Calculated properties

van der Waals stack of 3 MoS2 monolayers in AbA/BcB/AbA registry, registry given bottom first, anions in caps; HSE06 on r²SCAN+rVV10 geometries (remark: not checked against measurements); mean electrostatic potential at layer 2's atoms minus layer 1's (from the bottom): -42.6 mV; mean electrostatic potential at layer 3's atoms minus layer 2's (from the bottom): 42.6 mV
5-layer stack of BN in Ab Ca Ab Ca Ab stacking, registry given bottom first, anions in caps; rev-vdW-DF2 (remark: not checked against measurements); mean electrostatic potential at layer 2's atoms minus layer 1's (from the bottom): -102.9 mV; mean electrostatic potential at layer 3's atoms minus layer 2's (from the bottom): 131.7 mV; mean electrostatic potential at layer 4's atoms minus layer 3's (from the bottom): -131.7 mV; mean electrostatic potential at layer 5's atoms minus layer 4's (from the bottom): 102.9 mV